DFT results

- Ni-Pd compound Ni₂Pd (I4/mmm, No. 139): r²SCAN permittivity at 633 nm (ε1) -17, permittivity at 633 nm (ε2) 16